Computed values

## PbN₃Br (space group Pnma)
r²SCAN results
remark: doubtful
CBM effective mass: 0.65 mₑ

## CdZn₂S₂Te (space group P3m1)
HSE results
CBM effective mass: 0.17 mₑ

## PdPt₂Zn₂O₈ (space group C2)
GGA-PBEsol results
CBM effective mass: 1.40 mₑ

## Pb₆S₂TeSe₃ (space group C2)
GGA-PBEsol results
remark: doubtful: the gap is so narrow that the bands may be inverted
CBM effective mass: 0.11 mₑ

## Sc2BiSbO8 (space group Immm)
r²SCAN results
CBM effective mass: 0.32 mₑ

## InAsP₂Se₆ (space group P2₁)
r²SCAN results
CBM effective mass: 0.48 mₑ

## Ca3SeTe2 (space group P-3m1)
r²SCAN results
CBM effective mass: 0.38 mₑ

## ordered CdS₀.₂₅Se₀.₅Te₀.₂₅ (space group I-42m)
HISS results
CBM effective mass: 0.13 mₑ

## CaTlBr₃ (space group P2₁/m), two-dimensional structure, 2L
r²SCAN results
remark: doubtful
CBM effective mass: 0.89 mₑ

## CuAg3Sb4S8 (space group Pm)
GGA-PBEsol results
remark: doubtful
CBM effective mass: 0.55 mₑ

## K2Al2SeSTe2 (space group C2)
r²SCAN results
CBM effective mass: 0.30 mₑ

## InBN₂ (space group I-42d)
LAK results
CBM effective mass: 0.33 mₑ

## KNiCl₃ (potassium nickel trichloride) (space group C2/m)
r²SCAN results
remark: doubtful: the gap is so narrow that the bands may be inverted
CBM effective mass: 2.50 mₑ

## MgZn3Ag2F10 (space group Cm)
r²SCAN results
CBM effective mass: 0.49 mₑ

## SiSe₂ (silicon diselenide) (space group P-4m2), two-dimensional structure, 3L
LDA (VWN) results
CBM effective mass: 0.21 mₑ

## Mo₃S₂Se₃Te (space group Cm), two-dimensional structure, 2L
rev-vdW-DF2 results
CBM effective mass: 0.55 mₑ

## Mg₂Pb₃Se₃Te₂ (space group Imm2)
GGA-PBEsol results
CBM effective mass: 0.19 mₑ

## CaMgSbI (space group R-3m)
HSE12+SOC results
CBM effective mass: 0.35 mₑ

## ordered CsCuCdSe₁.₅S₀.₅ (space group Cm)
GGA-PBEsol results
CBM effective mass: 0.28 mₑ

## Sr2Ca2S3O (space group Imm2)
vdW-DF-C09 results
CBM effective mass: 0.40 mₑ

## Al₂BPAs₂ (space group P3m1)
HSE results
CBM effective mass: 0.20 mₑ

## ZnIn₂S₄ (zinc indium sulfide) (space group P-42m)
GGA-PBEsol results
CBM effective mass: 0.18 mₑ

## Hf₂Sn₃S₉Se (space group Cm)
TASK results
CBM effective mass: 0.59 mₑ

## Cu2SnCl6 (space group R-3), sheet, 2 layers
rVV10 results
CBM effective mass: 0.24 mₑ